{"formula": "MgOHF(101) surface", "sg": "No. 62", "xc": "r2SCAN+rVV10", "E_vac − E_VBM [eV]": 6.45}
{"formula": "CdHgTeSe(11-20) surface", "sg": "No. 160", "xc": "r2SCAN+rVV10", "E_vac − E_VBM [eV]": 5.34}
{"formula": "Sn3O4(100) surface", "sg": "No. 14", "xc": "r²SCAN", "E_vac − E_VBM [eV]": 5.36}
{"formula": "InGdO3(11-20) surface", "sg": "No. 185", "xc": "r²SCAN", "E_vac − E_VBM [eV]": 5.86}
{"formula": "Ag3SbO4", "sg": "P4122", "case": "(110) surface", "xc": "r²SCAN", "E_vac − E_VBM [eV]": 5.71}
{"formula": "M'-TaTmO4(010) surface", "xc": "r2SCAN+rVV10", "remark": "4f levels left out", "E_vac − E_VBM [eV]": 8.07}
{"formula": "Sn2BaP2(0001) surface", "sg": "No. 166", "xc": "r²SCAN", "E_vac − E_VBM [eV]": 4.08}
{"formula": "Ga2SrGe2O8(102) surface", "sg": "No. 14", "xc": "r²SCAN", "E_vac − E_VBM [eV]": 6.85}